* GaIn3Se4 in R3m, uniaxially strained by -1.6% along [11-20]: r2SCAN+D3(BJ) energy relative to the unstrained structure 1.540 meV atom⁻¹, uniaxial stress σ (positive in tension) -1.104 GPa